[HSEsol] Y3Cu4W8O28(AsO4) in C2: calculated band gap Eg = 2.28 eV
[r2SCAN0] Hf₇HgBaO₁₆ in R3, #146: calculated band gap Eg = 4.70 eV
[HSE06] Cu₂CaO₄ in I4₁/a, #88: calculated band gap Eg = 2.26 eV
[HSE06] WY₂Ba₃O₉ in Immm, #71: calculated band gap Eg = 3.52 eV
[r²SCAN] HfTi2N4 in Cmcm: calculated band gap Eg = 0.00 eV
[HSE06] TlIn5Se7 in P21/m: calculated band gap Eg = 0.76 eV
[HSE06] Ga2SeO6 in P42/mnm: calculated band gap Eg = 2.42 eV
[r2SCAN+rVV10] Ga₅Zn₃Ba₂ in P-4m2, #115: calculated band gap Eg = 0.00 eV
[r²SCAN] Ca5Ge3O11 in P-1: calculated band gap Eg = 4.12 eV
[r²SCAN] Ag₂GeTe₂S in Cmc2₁, #36: calculated band gap Eg = 0.20 eV
[r2SCAN+rVV10] Bi₂Pb₅Se₈ in P-3m1, #164: calculated band gap Eg = 0.62 eV
[r²SCAN] Si₁₂CO₂₄ in P1, #1, non-spin-polarized: calculated band gap Eg = 1.25 eV